Compound & Symmetry & Theory & Atomic volume [Å³/atom] \\
\hline
MgPt3Si2 & No. 12 & DFT-r2SCAN & 16.0 \\